Simulation summary

r2SCAN meta-GGA predicts that rhombohedral Ti2CoNiSi2 (titanium cobalt nickel silicide) (No. 160) ((0001) in-plane biaxial strain of +2%) (remark: doubtful: the average over energy may be far from the value at the Fermi level itself, and can even change the other way) has a density of states within about 0.2 eV of the Fermi level of 0.659 states/eV per atom.
r2SCAN+D3(BJ) gives orthorhombic AgF2 (silver fluoride) (No. 71) ((010) in-plane biaxial strain of +1.5%) a density of states within about 0.2 eV of the Fermi level of 0.500 states/eV per atom, a mean Fermi velocity of 2.304 10⁵ m/s and a mean in-plane stress, positive in tension of 1.954 GPa.
WC predicts that tetragonal V2P (vanadium phosphide) (No. 140) has a density of states within about 0.2 eV of the Fermi level of 1.001 states/eV per atom.
OFR2 predicts that MnCo7 (Fm-3m) (at 9 GPa) has a density of states within about 0.2 eV of the Fermi level of 1.235 states/eV per atom, a spin polarisation near the Fermi level of -19.63 % and a largest spin moment on one atom of 2.207 μB.